## SiF3CH3 on ZrSi2(021) (axes c < a < b), Si termination
rev-vdW-DF2 results
remark: this method missed its lab check
adsorption energy (negative if bound): -0.28 eV
formation energy (against CH4(g), SiH4(g), HF(g) and H2(g)): -4.15 eV

## 4H-SiC(0001) surface whose top silicon atoms each carry one chemisorbed OH, O atom (bonded to C and Al; accepting 2 H bonds from O) of intact adsorbed AlMe2(OiPr), adsorbate coverage of 1.02 per nm²
r2SCAN+rVV10 results
remark: an idealized termination
bond length O-C: 1.45 Å
bond length O-Al: 1.79 Å
shortest hydrogen-bond length from H to its acceptor (accepted from O): 1.60 Å
height above the adsorbate-free surface's top heavy atom: 1.8 Å